Calculated properties

With r2SCAN, we obtain for Fe-doped Σ9 (114)[1-10] symmetric tilt grain boundary in bcc Mo (replacing Mo at the most compressed boundary site, coverage of one solute atom per 0.84 nm²) (remark: this method missed its lab check) a segregation energy from a substitutional site in bulk Mo (negative if bound) of -0.80 eV. With r2SCAN, we obtain for S segregated to the coincidence interface between Mo(110) and TiN(001) (one solute atom per 0.84 nm², with TiN strained -1.9% and -4.1% to fit a 12:10 surface-cell match at 26.2° rotation) (remark: not checked against measurements; an idealized interface, with no sites tried inside the TiN) a segregation energy from a substitutional site in bulk Mo (negative if bound) (most stable site) of -3.48 eV.